crystal, space group, system, functional, result
VTaC₂, "R-3m, no. 166", "niobium substitutional on tantalum (Nb_Ta), substituted fraction x = 1/7", AM05, density of states within about 0.4 eV of the Fermi energy 0.410 states/eV per atom
ZrW₃Te₈, "Pm, no. 6", -, rVV10, density of states within about 0.4 eV of the Fermi energy 0.478 states/eV per atom
fcc NbH₂, -, -, TPSS, density of states within about 0.4 eV of the Fermi energy 0.375 states/eV per atom
Nb₄CN₃, "Cmmm, no. 65", "boron substitutional on nitrogen (BN) (site 2 of 2), 16.7% B-doped", DFT-PBE, density of states within about 0.4 eV of the Fermi energy 0.409 states/eV per atom
ordered TaWGe₀.₅Si₃.₅, "Cm, no. 8", -, DFT-r2SCAN, density of states within about 0.4 eV of the Fermi energy 0.221 states/eV per atom
Zr2CN, P-3m1, "neutral Zr vacancy (next to 3 C and 3 N), 36-atom cell", DFT-PBE, density of states within about 0.4 eV of the Fermi energy 0.253 states/eV per atom
Ta₃Al₅, "Pmmm, no. 47", "neutral aluminum-site vacancy (VAl) (site 1 of 4), cell size N_atoms = 32", DFT-r2SCAN, density of states within about 0.4 eV of the Fermi energy 0.452 states/eV per atom
Ca₂CdGe, "Fmmm, no. 69", "hafnium substitutional on calcium (HfCa) (14-fold site), 6.25% Hf-doped", AM05, density of states within about 0.4 eV of the Fermi energy 0.455 states/eV per atom
ScCd₃, "P6₃/mmc, no. 194", "manganese substitutional on scandium (MnSc), substituted fraction x = 1/6", DFT-PBEsol, density of states within about 0.4 eV of the Fermi energy 0.566 states/eV per atom; spin polarization near the Fermi level -5.71 %; total magnetization of the cell 3.304 μB; highest spin moment of any atom 3.699 μB
ordered Mo₀.₅W₀.₅IrO₄, "P-1, no. 2", -, DFT-PBEsol, density of states within about 0.4 eV of the Fermi energy 0.417 states/eV per atom; spin polarization near the Fermi level 21.94 %; mixing energy relative to WIrO₄ and MoIrO₄ in the P21/c structure -8.260 meV/atom
MoRu₃, "P6₃/mmc, no. 194", "vanadium substitutional on molybdenum, 25% V-doped", r²SCAN+SOC, density of states within about 0.4 eV of the Fermi energy 0.995 states/eV per atom
Si₄Ge₃C, "P-43m, no. 215", "nitrogen substitutional on germanium (NGe), substituted fraction x = 1/12", DFT-PBEsol, density of states within about 0.4 eV of the Fermi energy 0.160 states/eV per atom
NbWS2Se2, P-6m2, "neutral Se vacancy, 24-atom cell", PBE+D3(BJ), density of states within about 0.4 eV of the Fermi energy 0.381 states/eV per atom
Ta5NbS4O4, Pm, -, DFT-PBE, density of states within about 0.4 eV of the Fermi energy 0.375 states/eV per atom
TaWN₂, "Pmm2, no. 25", "neutral hydrogen in an interstitial position (Hᵢ), cell size N_atoms = 24", DFT-r2SCAN, density of states within about 0.4 eV of the Fermi energy 0.384 states/eV per atom
SrCuP, "P6₃/mmc, no. 194", -, revPBE, density of states within about 0.4 eV of the Fermi energy 0.122 states/eV per atom